{"compound": "monoclinic Sb₄S₃Te₃", "space_group": "P2₁/m", "method": "PBE+D3(BJ)", "electron band mass [m_e]": 0.21}
{"compound": "hexagonal Si₃As₃N", "space_group": "P6₃/m", "method": "PBEsol+D3(BJ)", "calculated band gap Eg [eV]": 0.17}
{"compound": "monoclinic Ge₃Sn₃Si₂", "space_group": "Cm", "method": "DFT-PBE", "near-Fermi-level density of states (DOS, window half-width ≈ 0.4 eV) [states/eV per atom]": 0.094, "formation energy referenced to the Cm phases of Ge₃Si₅ and Ge₃Sn₅ [meV atom⁻¹]": 43.77}
{"compound": "ScInAl2N4", "space_group": "P2/m", "system": "neutral Sc-on-Al antisite (site 1 of 2), 32-atom cell", "method": "HSEsol", "calculated width of the largest electronic gap close to EF [eV]": 2.903, "calculated energy separation between the highest filled and lowest empty states [eV]": 2.903}
{"compound": "trigonal PdSe", "space_group": "P3̄m1", "method": "DFT-PBEsol", "lattice constant a [angstrom]": 3.826, "lattice parameter c [angstrom]": 5.634}
{"compound": "zinc-blende CuI(110) slab", "system": "10.5 Å thick film", "method": "PET-OMAD-S (machine-learned potential)", "E_surf [J m⁻²]": 0.17}
{"compound": "rhombohedral LuAl₃O₆", "space_group": "R3", "method": "mBJ", "calculated width of the largest electronic gap close to EF [eV]": 6.923, "calculated energy separation between the highest filled and lowest empty states [eV]": 6.923}
{"compound": "NaCl", "system": "(001) slab, thickness ≈ 14 Å, Li substituted for the outermost Na", "method": "DFT-PBEsol", "average nearest-neighbor distance ⟨dNN⟩ [angstrom]": 2.612, "thickness between the outermost atoms [angstrom]": 10.96, "distance from a substituted site to the nearest host atom in the film [angstrom]": 2.450}
{"compound": "Hg5S3Se2", "space_group": "R3m", "system": "(11-20) surface, 4.2 Å film", "method": "DFT-PBEsol", "E_surf [J m⁻²]": 0.15}
{"compound": "monoclinic Mo₄S₃Te₅", "space_group": "Pm", "system": "As incorporated on the S sublattice (As_S) (site 1 of 3), 1 out of 6", "method": "PET-MAD-S 1.6 (machine-learned potential)", "remark": "doubtful: it includes the strain energy of another functional's geometry", "substitutional energy [eV]": 1.16}
{"compound": "HfVS4", "space_group": "P2/m", "system": "sheet, 2 layers", "method": "DFT (LDA)", "work function [eV]": 6.03}
{"compound": "hexagonal KCaCO₃F(112̄0) slab", "space_group": "P6̄m2", "system": "10.3 Å thick film", "method": "r2SCAN+D3(BJ)-ATM", "E_surf [J m⁻²]": 0.61}